Calculated properties

r2SCAN+rVV10 run on Pca2_1 ZrO2 (001) slab in vacuum (8 cation layers), polar axis along c, uptake of 2 H2O per face per 27 Å² cell, face polarity as cut (remark: not checked against measurements; the film left that phase as it relaxed, and what it became depends on the search) finished: interlayer relaxation between cation layers 6 and 7 relative to the bulk (numbered from the positive polar surface) = -7.0 %